Simulation summary

## gaseous GaMe2(CH2SiMe3), name: dimethyl(trimethylsilylmethyl)gallium
ωB97M-V//ωB97X-D3(BJ) results
cation relaxation energy (E_relaxed − E_neutral geometry): -0.89 eV

## a-InGaZnO (In:Ga:Zn = 1:1:2), Ga atom (bonded to 4 O; 3.83 Å from the defect) at an O vacancy (charge 0; the missing O was bonded to 1 Ga and 3 Zn; nearest metals Ga at 1.4 Å, Zn at 1.7 Å, Zn at 2.0 Å, Zn at 2.2 Å and In at 2.9 Å)
r2SCAN results
remark: not checked against measurements; a learned potential made the glass; with the core hole its sign may differ
initial-state ΔBE(Ga 1s) vs. the Ga mean in the defect-free film: -0.03 eV
initial-state gallium 1s core-electron binding energy minus that of the same atom without the defect: 0.00 eV

## ScRe2O6 (space group No. 14), r²SCAN geometry, b < c < a setting
PBEsol results
ρ0λ from the directionally averaged conductivity in the constant-mean-free-path approximation: 27.1 ×10⁻¹⁶ Ω m²

## a-InGaZnO (In:Ga:Zn = 2:2:1), Zn atom (neighbours O at 1.90, 2.02, 2.07 and 2.11 Å; nearest metal In at 3.07 Å; 3.83 Å from the defect) at interstitial H (charge +1; as a hydroxyl; nearest metals Ga at 2.2 Å, Ga at 2.5 Å, Ga at 2.7 Å, In at 2.8 Å and Ga at 3.3 Å)
HSE06 on r2SCAN geometries results
remark: such values missed their lab check; a learned potential made the glass
zinc-67 quadrupolar coupling C_Q: 34.7 MHz
asymmetry ηQ of the quadrupole coupling tensor: 0.51

## free-standing ZrO2 slab (parent phase: monoclinic P21/c, orientation: (-111), cation layers: 5), H2O adsorbed on both faces, 3 per 44 Å² on each
r2SCAN+rVV10 results
remark: not checked against measurements
effective coordination number (ECoN) of cation layer 1, counted from the surface (average of the two surfaces): 6.7
effective coordination number (ECoN) of cation layer 2, counted from the surface (average of the two surfaces): 6.7
effective coordination number (ECoN) of cation layer 3, counted from the surface (average of the two surfaces): 6.7

## interstitial chlorine in amorphous indium gallium zinc oxide (In:Ga:Zn = 1:4:1), at a site where it rests at charge -1 as a chloride ion, with Cl bonded to Ga at 2.37 Å, Ga at 2.40 Å, In at 2.93 Å, Fermi level at the conduction band minimum, against ½Cl2
HSE06 (relaxed in HSE06) results
remark: a learned potential made the glass; not checked against measurements; one site in one model; includes a lasting rearrangement of the glass
formation energy in charge state -1: -0.18 eV

## gas-phase dissociation CF3CH2 → CH2=CF2 + F, parent molecule: 2,2,2-trifluoroethyl radical
CCSD(T)//ωB97X-D3(BJ) results
remark: not checked against measurements
bond dissociation energy (BDE) at 0 K: 2.61 eV

## free-standing 2H-MoTe2 monolayer with an Cu interstitial inside the layer
HSE06 results
stable charge state at midgap Fermi level: 0.00 e
stable charge state, max.: 1 e
minimum stable defect charge q_min: -1 e

## amorphous InGaZnO4, Ga atom (bonded to 5 O; to 4 O without the defect; 2.48 Å from the defect) at interstitial H (charge -1; as a hydroxyl; nearest metals Ga at 2.5 Å, Zn at 2.7 Å, In at 3.0 Å, In at 3.2 Å and Zn at 3.6 Å)
LAK on r2SCAN geometries results
remark: such values missed their lab check; a learned potential made the glass; metals trap two of the electrons, and in HSE06 such forms are almost never as stable as charge +1; includes a lasting rearrangement of the glass
⁷¹Ga C_Q: 21.3 MHz

## the reaction 4 IrAl(s) + [Al(N(CH3)2)3]2(g) → 6 AlN(s) + 4 Ir(s) + 3 C(s) + 9 CH4(g)
optB88-vdW//rev-vdW-DF2 results
remark: this method missed its lab check, putting depositions too far uphill
E_elec(products) − E_elec(reactants): -12.02 eV
Gibbs free energy of reaction at 200 °C and 1 bar partial pressure of each gas: -17.44 eV
Gibbs free energy of reaction at 300 °C and 1 bar partial pressure of each gas: -18.40 eV
Gibbs free energy of reaction at 400 °C and 1 bar partial pressure of each gas: -19.34 eV

## gas-phase dissociation Mo(NtBu)2Cl2⁻ → Mo(NtBu)Cl2⁻ + NtBu
ωB97M-V//ωB97X-D3(BJ) results
remark: not checked against measurements; far from the other functionals; a ground state's spin is unsure
ΔE of dissociation at 0 K: 4.40 eV

## vacancy-compensated Ba-doped Pca2₁ Hf0.5Zr0.5O2, Ba on 3.12% of cation sites and vacancies on 1.56% of O sites, ε_biax = +1%, (001) film, one Zr16Hf15BaO63 SQS, monodomain, axes: 1 long, 3 along P (P = 0 in fluorite)
r2SCAN+rVV10 results
clamped-ion contribution to the piezoelectric constant e33: 0.58 C/m²
e33^int: -2.38 C/m²
clamped-ion C33: 415 GPa

## amorphous HfO2 with 6.7 OH groups/nm², surface Hf atom (bonded to 6 O, and to N of the adsorbate; 3.3 Å below the adsorbate-free surface's top heavy atom) beside intact adsorbed 1,2,4-triazole, surface coverage 0.84 nm⁻²
r2SCAN on r2SCAN+rVV10 geometries results
remark: one small patch, and a learned potential made the glass
Bader charge on Hf in the ground state: 2.63 e
q_Bader(Hf) with the core hole (hole charge included): 2.77 e

## clean (111) facet of Cu, reaction [C2H3O2]* + HfI4 → I* + [C2H3O2]HfI3* at a full inhibitor layer of acetic acid (bound by AcOH → C2H3O2* + ½ H2; 6.7 per nm²), slab cell with a surface area of 1.48 nm²
r2SCAN+rVV10 results
remark: not checked against measurements; a product has no bond to the surface, and might desorb
reaction energy to the adsorbed products, relative to the separated reactants: -1.72 eV

## VN (space group P-6m2), Co migration by the vacancy mechanism, on N's site, paired with a vacancy of N
HSE06 on r2SCAN geometries results
remark: not checked against measurements; an upper bound; a lower path may be missing; a hybrid on so coarse a k-mesh is unreliable in a metal; activation energies built on it missed their lab check
in-plane migration barrier, (001) plane: 3.65 eV

## wurtzite GaN containing 16.7 at.% indium relative to total cations, film orientation (0001), +1% biaxial strain, Ga40In8N48 simulation cell, one quasi-random structure
LDA results
remark: the same calculation in HSE06 missed its lab check
calculated bandgap energy (counting any defect levels): 1.50 eV

## dissociation of gaseous SiH3(SH) into SiH3 and SH
B2GP-PLYP-D3(BJ)//ωB97X-D3(BJ) results
remark: not checked against measurements
bond dissociation energy (BDE) at 0 K: 3.66 eV

## initially clean wurtzite ZnO(10-10) surface after adsorption of 8.9 HF molecules per nm², A = 1.34 nm² per surface cell
r2SCAN+rVV10 results
remark: a rebuilt layer, which a real surface needn't reach
mean net atomic charge (Bader) of added F with 2 Zn neighbors: -0.76 e
average F–Zn bond length of added F bonded to 2 Zn: 1.938 Å

## Si2H6(a) → SiH3SiH2(a) + H(a) on the Si-terminated (111) face of NiSi2
RPBE//rev-vdW-DF2 results
remark: not checked against measurements
ΔE of reaction with adsorbates at infinite separation: -0.68 eV

## RuAl (space group No. 221), free-standing (100) nanofilm (thickness 0.75 nm), 5 atomic layers thick, Al-terminated top and bottom, top side covered with 5.6 ordered N adatoms per nm², current in the [010] direction at 300 K
RPBE on rescaled r2SCAN geometries results
remark: not checked against measurements
ballistic conductance per unit width: 6.56 G₀/nm
G_ballistic/A: 0.673 ×10¹⁵ S/m²
ballistic conductance per area normalized to the bulk value: 0.543
fraction of bulk conductivity at the same constant scattering time: 0.539
ballistic conductance normalised by that of the bare film for the same transport direction: 1.38

## gas-phase reaction GeCp2 → GeCp + Cp
ωB97M(2)//PBE0-D3(BJ) results
remark: not checked against measurements
DH_298 (bond dissociation enthalpy): 286.0 kJ/mol

## ring cleavage of surface-bound cyclo[CCHCH(O)CHCHCH] to give the open-chain species CHCHCHCCHCHO* on Ir(111)
r2SCAN+rVV10//rev-vdW-DF2 results
remark: the same calculation in rev-vdW-DF2 missed its lab check
activation energy (Ea) relative to the adsorbed reactant state: 1.11 eV

## BP (space group F-43m), Te on P's site at the coherent twin boundary on (111), a rotation twin, charge +1, relative to its site in the bulk on the polar fault's lower-energy side
r2SCAN (VASP) results
remark: not checked against measurements; uncertain by about 0.005 eV from the potential step across the fault
site energy ΔE in a hexagonal (h) stacking environment, 1.0 Å from the centre of the planar defect towards the cation-terminated face: -0.062 eV
E_site (cubic stacking, 1.6 Å from the fault midplane toward the anion face): -0.008 eV
site energy ΔE in a cubic stacking environment, 3.6 Å from the centre of the planar defect towards the cation-terminated face: 0.051 eV
E_site (cubic stacking, 4.3 Å from the fault midplane toward the anion face): -0.003 eV
E_site (cubic stacking, 6.9 Å from the fault midplane toward the anion face): -0.001 eV

## amorphous Ta2O5 with 4.7 OH per nm² plus the O-MoF5* groups left by O-H* + MoF6 → O-MoF5* + HF, reaction MoF5* + H2 → MoHF4* + HF, lateral cell area 1.27 nm², under 10 Pa of gas
transition-state theory on rev-vdW-DF2//r2SCAN+rVV10 results
remark: not checked against measurements; a lower path may exist; one patch of a glass that a learned potential made; the precursor's own reaction is doubtful; the slab has a lower form
log10 of the net rate per site in s⁻¹ at 150 °C, ignoring competing reactions: -14.8
log10 of the net rate per site in s⁻¹ at 250 °C, ignoring competing reactions: -11.6
log10 of the net rate per site in s⁻¹ at 350 °C, ignoring competing reactions: -9.4
log10 of the net rate per site in s⁻¹ at 450 °C, ignoring competing reactions: -7.8